DFT results

* ordered InP₀.₇₅Sb₀.₂₅ (space group R3m): optPBE-vdW polycrystalline shear modulus in the Voigt-Reuss-Hill approximation 23.69 GPa, aggregate Young's modulus Y (VRH) 61.25 GPa, elastic constant C11 84.81 GPa, elastic constant C12 34.14 GPa, elastic constant C13 27.40 GPa, elastic constant C33 95.41 GPa
* As₂In₆P₃Sb (space group Pmm2): PBEsol polycrystalline shear modulus in the Voigt-Reuss-Hill approximation 26.85 GPa, aggregate Young's modulus Y (VRH) 69.77 GPa, Poisson's ratio ν_H in the Hill approximation 0.299, Vickers hardness H_V from an empirical formula 4.055 GPa, isotropic aggregate V_P 4.222 km s⁻¹, transverse wave speed c_T in a polycrystalline solid 2.261 km s⁻¹
* ordered Cs₂S₀.₅Se₀.₅ (space group R3̄m): PET-OMAD-S+D3(BJ) (machine-learned potential) polycrystalline shear modulus in the Voigt-Reuss-Hill approximation 3.37 GPa, aggregate Young's modulus Y (VRH) 9.43 GPa, elastic constant C11 19.57 GPa, elastic constant C12 12.93 GPa, elastic constant C13 13.86 GPa, elastic constant C33 19.42 GPa
* Ga₂In₂S₅Se (space group C2): MACE-MPA-0 (machine-learned potential) polycrystalline shear modulus in the Voigt-Reuss-Hill approximation 17.00 GPa, aggregate Young's modulus Y (VRH) 47.38 GPa, Poisson's ratio ν_H in the Hill approximation 0.393, isotropic aggregate V_P 4.515 km s⁻¹, transverse wave speed c_T in a polycrystalline solid 1.894 km s⁻¹, θ_D from elastic constants 230.0 K
* IrTi (space group Cmmm): MACE-MPA-0 (machine-learned potential) polycrystalline shear modulus in the Voigt-Reuss-Hill approximation 64.21 GPa, aggregate Young's modulus Y (VRH) 175.4 GPa, Poisson's ratio ν_H in the Hill approximation 0.366, isotropic aggregate V_P 4.774 km s⁻¹, transverse wave speed c_T in a polycrystalline solid 2.193 km s⁻¹, θ_D from elastic constants 298.8 K
* Cl₆RbSrTl (space group P312): PBEsol polycrystalline shear modulus in the Voigt-Reuss-Hill approximation 4.43 GPa, aggregate Young's modulus Y (VRH) 11.85 GPa, elastic constant C11 24.68 GPa, elastic constant C12 15.67 GPa, elastic constant C13 8.82 GPa
* ZnCd4SSeTe3 (space group Cm): MACE-MPA-0 (machine-learned potential) polycrystalline shear modulus in the Voigt-Reuss-Hill approximation 15.07 GPa, aggregate Young's modulus Y (VRH) 40.01 GPa, Poisson's ratio ν_H in the Hill approximation 0.328, isotropic aggregate V_P 3.320 km s⁻¹, transverse wave speed c_T in a polycrystalline solid 1.681 km s⁻¹, θ_D from elastic constants 177.8 K
* ordered HgSe₀.₆₂₅Te₀.₃₇₅ (space group P3m1): Stillinger-Weber (force field) polycrystalline shear modulus in the Voigt-Reuss-Hill approximation 16.38 GPa, aggregate Young's modulus Y (VRH) 44.04 GPa, elastic constant C11 69.43 GPa, elastic constant C12 37.20 GPa, elastic constant C13 34.14 GPa, elastic constant C33 74.77 GPa
* As₂BaCaZn (space group Cmc2₁): PET-OMat-S (machine-learned potential) polycrystalline shear modulus in the Voigt-Reuss-Hill approximation 26.59 GPa, aggregate Young's modulus Y (VRH) 65.72 GPa, Poisson's ratio ν_H in the Hill approximation 0.236, isotropic aggregate V_P 4.017 km s⁻¹, transverse wave speed c_T in a polycrystalline solid 2.362 km s⁻¹, θ_D from elastic constants 258.7 K
* AgB₂KO₄ (space group Cm): PBEsol polycrystalline shear modulus in the Voigt-Reuss-Hill approximation 14.96 GPa, aggregate Young's modulus Y (VRH) 39.90 GPa, largest normal-mode wavenumber at the simulation cell's Brillouin-zone center 1261 cm⁻¹, Poisson's ratio ν_H in the Hill approximation 0.334, isotropic aggregate V_P 4.334 km s⁻¹, transverse wave speed c_T in a polycrystalline solid 2.164 km s⁻¹
* AlSc₆Sn (space group P4/mmm): PET-OMAD-S (machine-learned potential) polycrystalline shear modulus in the Voigt-Reuss-Hill approximation 37.61 GPa, aggregate Young's modulus Y (VRH) 93.55 GPa, elastic constant C11 95.28 GPa, elastic constant C12 41.05 GPa, elastic constant C13 45.70 GPa, elastic constant C33 92.04 GPa
* BiBr₂I₄Na₂Tl (space group P1): PET-OMat-S (machine-learned potential) polycrystalline shear modulus in the Voigt-Reuss-Hill approximation 4.05 GPa, aggregate Young's modulus Y (VRH) 10.91 GPa, largest normal-mode wavenumber at the simulation cell's Brillouin-zone center 137.8 cm⁻¹, alloy formation enthalpy from the R3 parent compounds Na₂TlBiI₆ and Na₂TlBiBr₆ 6.210 meV/atom, Poisson's ratio ν_H in the Hill approximation 0.348, isotropic aggregate V_P 1.956 km s⁻¹
* ordered InP₀.₂₅As₀.₇₅ (space group I4̄2m): PBEsol polycrystalline shear modulus in the Voigt-Reuss-Hill approximation 27.81 GPa, aggregate Young's modulus Y (VRH) 71.96 GPa, elastic constant C11 82.32 GPa, elastic constant C12 46.12 GPa, elastic constant C13 46.13 GPa, elastic constant C33 81.92 GPa
* BiCdInTe (space group R3m): PBEsol polycrystalline shear modulus in the Voigt-Reuss-Hill approximation 14.65 GPa, aggregate Young's modulus Y (VRH) 38.89 GPa, elastic constant C11 60.73 GPa, elastic constant C12 28.13 GPa, elastic constant C13 23.69 GPa, elastic constant C33 65.62 GPa
* CuRbTe (space group P6̄m2): PET-OMat-S (machine-learned potential) polycrystalline shear modulus in the Voigt-Reuss-Hill approximation 17.01 GPa, aggregate Young's modulus Y (VRH) 42.03 GPa, elastic constant C11 70.59 GPa, elastic constant C12 21.96 GPa, elastic constant C13 8.58 GPa, elastic constant C33 36.21 GPa
* CuIrSnZn (space group I4̄m2): PET-OMAD-S (machine-learned potential) polycrystalline shear modulus in the Voigt-Reuss-Hill approximation 45.66 GPa, aggregate Young's modulus Y (VRH) 125.2 GPa, elastic constant C11 196.5 GPa, elastic constant C12 137.4 GPa, elastic constant C13 141.1 GPa, elastic constant C33 229.3 GPa
* NOV (space group P2₁/c): PET-OMAD-S (machine-learned potential) polycrystalline shear modulus in the Voigt-Reuss-Hill approximation 119.1 GPa, aggregate Young's modulus Y (VRH) 307.9 GPa, Poisson's ratio ν_H in the Hill approximation 0.292, isotropic aggregate V_P 8.914 km s⁻¹, transverse wave speed c_T in a polycrystalline solid 4.827 km s⁻¹, θ_D from elastic constants 777.9 K
* VW₃ (space group Cmmm): SevenNet-l3i5 (machine-learned potential) polycrystalline shear modulus in the Voigt-Reuss-Hill approximation 64.45 GPa, aggregate Young's modulus Y (VRH) 180.9 GPa, Poisson's ratio ν_H in the Hill approximation 0.404, isotropic aggregate V_P 4.977 km s⁻¹, transverse wave speed c_T in a polycrystalline solid 2.000 km s⁻¹, θ_D from elastic constants 270.4 K
* Cd₂Cs₄S₃Se (space group Cm): PBEsol polycrystalline shear modulus in the Voigt-Reuss-Hill approximation 6.77 GPa, aggregate Young's modulus Y (VRH) 18.36 GPa, largest normal-mode wavenumber at the simulation cell's Brillouin-zone center 267.6 cm⁻¹, alloy formation enthalpy from the Ibam parent compounds Cs₂CdS₂ and Cs₂CdSe₂ 1.659 meV/atom, Poisson's ratio ν_H in the Hill approximation 0.355, isotropic aggregate V_P 2.600 km s⁻¹
* S₂SeTeZn₄ (space group P3m1): Stillinger-Weber (force field) polycrystalline shear modulus in the Voigt-Reuss-Hill approximation 36.08 GPa, aggregate Young's modulus Y (VRH) 96.43 GPa, elastic constant C11 168.3 GPa, elastic constant C12 84.65 GPa, elastic constant C13 64.44 GPa, elastic constant C33 132.0 GPa
* GaGeZn₄ (space group Pmmm): PET-OMat-S (machine-learned potential) (remark: doubtful: it relaxed to a cell whose proportions differ from the given one's by over 8%) polycrystalline shear modulus in the Voigt-Reuss-Hill approximation 11.66 GPa, aggregate Young's modulus Y (VRH) 32.83 GPa, Poisson's ratio ν_H in the Hill approximation 0.408, isotropic aggregate V_P 3.388 km s⁻¹, transverse wave speed c_T in a polycrystalline solid 1.334 km s⁻¹, θ_D from elastic constants 174.8 K
* H₆NaRuSc (space group F4̄3m): PET-OMAD-S (machine-learned potential) polycrystalline shear modulus in the Voigt-Reuss-Hill approximation 37.29 GPa, aggregate Young's modulus Y (VRH) 95.36 GPa, elastic constant C11 118.8 GPa, elastic constant C12 48.34 GPa, elastic constant C44 38.73 GPa, Poisson's ratio ν_H in the Hill approximation 0.279
* ordered TaSb₀.₂₅As₁.₇₅ (space group P1): PET-MAD-S 1.6 (machine-learned potential) polycrystalline shear modulus in the Voigt-Reuss-Hill approximation 77.83 GPa, aggregate Young's modulus Y (VRH) 191.4 GPa, largest normal-mode wavenumber at the simulation cell's Brillouin-zone center 255.9 cm⁻¹, alloy formation enthalpy from the C2/m parent compounds TaAs₂ and TaSb₂ 12.46 meV/atom, Poisson's ratio ν_H in the Hill approximation 0.230, isotropic aggregate V_P 4.684 km s⁻¹
* AlAuHf (space group F4̄3m): PET-MAD-S 1.6 (machine-learned potential) polycrystalline shear modulus in the Voigt-Reuss-Hill approximation 39.20 GPa, aggregate Young's modulus Y (VRH) 107.2 GPa, elastic constant C11 175.7 GPa, elastic constant C12 113.4 GPa, elastic constant C44 45.70 GPa, Poisson's ratio ν_H in the Hill approximation 0.367
* CuO₂Sc (space group C2/m): PET-OMAD-S (machine-learned potential) polycrystalline shear modulus in the Voigt-Reuss-Hill approximation 32.31 GPa, aggregate Young's modulus Y (VRH) 90.13 GPa, largest normal-mode wavenumber at the simulation cell's Brillouin-zone center 686.5 cm⁻¹, Poisson's ratio ν_H in the Hill approximation 0.395, isotropic aggregate V_P 6.326 km s⁻¹, transverse wave speed c_T in a polycrystalline solid 2.637 km s⁻¹
* Co₅Cu₄La₂Ni (space group Cmmm): PET-OMat-S (machine-learned potential) polycrystalline shear modulus in the Voigt-Reuss-Hill approximation 47.67 GPa, aggregate Young's modulus Y (VRH) 125.7 GPa, largest normal-mode wavenumber at the simulation cell's Brillouin-zone center 280.7 cm⁻¹, alloy formation enthalpy from the P6/mmm parent compounds LaNi₃Cu₂ and LaCo₃Cu₂ 10.05 meV/atom, Poisson's ratio ν_H in the Hill approximation 0.318, isotropic aggregate V_P 4.660 km s⁻¹
* Ba₂Mg₂Sb₄Sr (space group C2/m): PBEsol polycrystalline shear modulus in the Voigt-Reuss-Hill approximation 20.20 GPa, aggregate Young's modulus Y (VRH) 50.66 GPa, Poisson's ratio ν_H in the Hill approximation 0.254, isotropic aggregate V_P 3.483 km s⁻¹, transverse wave speed c_T in a polycrystalline solid 2.000 km s⁻¹, θ_D from elastic constants 206.6 K
* MnNi2Zn4 (space group R-3m): MACE-MPA-0 (machine-learned potential) polycrystalline shear modulus in the Voigt-Reuss-Hill approximation 40.76 GPa, aggregate Young's modulus Y (VRH) 106.5 GPa, elastic constant C11 207.6 GPa, elastic constant C12 98.32 GPa, elastic constant C13 31.72 GPa, elastic constant C33 130.9 GPa
* AgCa₆Pt (space group Amm2): PET-OMAD-S (machine-learned potential) polycrystalline shear modulus in the Voigt-Reuss-Hill approximation 13.13 GPa, aggregate Young's modulus Y (VRH) 33.67 GPa, Poisson's ratio ν_H in the Hill approximation 0.282, isotropic aggregate V_P 3.450 km s⁻¹, transverse wave speed c_T in a polycrystalline solid 1.900 km s⁻¹, θ_D from elastic constants 200.7 K
* Al₂B₂NP₃ (space group C2): PET-OMAD-S (machine-learned potential) polycrystalline shear modulus in the Voigt-Reuss-Hill approximation 83.06 GPa, aggregate Young's modulus Y (VRH) 207.4 GPa, Poisson's ratio ν_H in the Hill approximation 0.248, Vickers hardness H_V from an empirical formula 12.54 GPa, isotropic aggregate V_P 9.290 km s⁻¹, transverse wave speed c_T in a polycrystalline solid 5.374 km s⁻¹
* IORb₃ (space group Pm3̄m): SevenNet-0 (machine-learned potential) polycrystalline shear modulus in the Voigt-Reuss-Hill approximation 7.89 GPa, aggregate Young's modulus Y (VRH) 19.70 GPa, elastic constant C11 28.33 GPa, elastic constant C12 5.43 GPa, elastic constant C44 6.12 GPa, Poisson's ratio ν_H in the Hill approximation 0.249
* Au₂O₃SY₂ (space group Pm): PBEsol polycrystalline shear modulus in the Voigt-Reuss-Hill approximation 22.87 GPa, aggregate Young's modulus Y (VRH) 61.12 GPa, largest normal-mode wavenumber at the simulation cell's Brillouin-zone center 564.6 cm⁻¹, Poisson's ratio ν_H in the Hill approximation 0.336, isotropic aggregate V_P 3.458 km s⁻¹, transverse wave speed c_T in a polycrystalline solid 1.718 km s⁻¹